CsC₃N₃Se₃ [C2/c, no. 15]
functional: r²SCAN+rVV10
mean phonon frequency (Cs): 54 cm-1
mean phonon frequency (C): 700 cm-1
mean phonon frequency (N): 506 cm-1
mean phonon frequency (Se): 124 cm-1

Ag₂CuVTe₄ [P4̄2m, no. 111]
functional: HSE06
electronic permittivity: 7.86
refractive index: 2.80
birefringence: 0.165
reflectance below the gap: 0.225
electronic polarisability: 38.7 Å³ per formula unit